orthorhombic InGa3PSbAs2 [No. 25] by r2SCAN+D3(BJ) -> E_form -0.4 eV per atom
LiBeSb [P4/nmm] by PET-MAD-S 1.6 (machine-learned potential) -> E_form 0.0 eV per atom
hexagonal SrInSn [No. 186] by LDA (remark: doubtful: it includes the strain energy of another functional's geometry) -> E_form -0.5 eV per atom
orthorhombic MgZnSn2O6 [No. 44] by r²SCAN -> E_form -1.7 eV per atom
Ca3CoC4 [C2/m] by LDA -> E_form 0.0 eV per atom
hexagonal SrAgSi [No. 194] by PET-MAD-S 1.6 (machine-learned potential) -> E_form -0.4 eV per atom
hexagonal Tl2Ag2SeTe [No. 187] by LDA -> E_form -0.1 eV per atom
CaGeO2S [P4mm] by HSE06 (remark: doubtful: it includes the strain energy of another functional's geometry) -> E_form -1.9 eV per atom
vacancy-ordered double perovskite Rb2TiCl6 [Fm-3m] by r2SCAN+SOC -> E_form -2.1 eV per atom [measured: formation enthalpy = -1767 kJ/mol]
Ti2CSb [R-3m] by MS1 -> E_form -0.7 eV per atom
tetragonal Mo2CuRh [No. 123] by GGA-PBEsol -> E_form 0.1 eV per atom
rhombohedral Ge4SSeTe2 [No. 160] by r2SCAN+rVV10+SOC -> E_form -0.1 eV per atom
hexagonal Ta2RuAl3 [No. 194] by revTPSS (remark: doubtful: it includes the strain energy of another functional's geometry) -> E_form -0.4 eV per atom
tetragonal Ti3MoIn2 [No. 123] by r2SCAN+SOC -> E_form -0.3 eV per atom
tetragonal VWCo2Sb2 [No. 115] by HSE06 -> E_form 0.1 eV per atom
rhombohedral ZnCN2 [No. 166] by RPA@r2SCAN -> E_form 0.0 eV per atom
cubic Cs2KRhCl6 [No. 225] by PET-MAD-S 1.6 (machine-learned potential) -> E_form -1.8 eV per atom
tetragonal FeGa2Te4 [No. 111] by optB88-vdW (remark: not the ground state; doubtful: it includes the strain energy of another functional's geometry) -> E_form -0.2 eV per atom
Al3As2N [Cmc21] by PET-OMAD-S (machine-learned potential) -> E_form -0.7 eV per atom
trigonal SrSn2S3 [No. 164] by r²SCAN -> E_form -1.1 eV per atom
TlNO3 [R3m] by r²SCAN (remark: doubtful: it relaxed to a cell whose proportions differ from the given one's by over 8%) -> E_form -0.6 eV per atom [measured: TlNO3 (Pnma): formation enthalpy = -242.6 kJ/mol, or -0.5029 eV/atom (298.15 K)]
Pd3Ge [I4/mcm] by LDA -> E_form -0.5 eV per atom
tetragonal Pd3FeAg2 [No. 123] by r²SCAN -> E_form -0.1 eV per atom
tetragonal In2SeI4 [No. 139] by GGA-PBEsol -> E_form -0.4 eV per atom